Computed values

Within hybrid DFT (HSE06), tetragonal K7O2I2Cl (space group I4/mmm) is found to have a calculated bandgap of 2.45 eV.
Within DFT (r2SCAN), La5Mn2B6 (space group R-3m) is found to have a net spin moment of 0.00 μB per atom.